DFT results

compound  system  method  remark  isotropic ⁵¹V hyperfine coupling a [MHz]  axial ⁵¹V hyperfine coupling b (A∥ = a + 2b) [MHz]
4H-SiC  complex formed by vanadium on the Si site and Al on the Si site, 4H polytype, charge -1, spin 1/2, on the hexagonal site of Si and the quasi-cubic site of Si, about Cs symmetry, nucleus: V with 4 C at 1.92 to 1.98 Å, part of the defect and with the most spin  DD-PBE0 on HSE06 geometries  transition-metal guests' couplings missed their lab check; the orbital term is left out, and may be large  -62.1  -90.5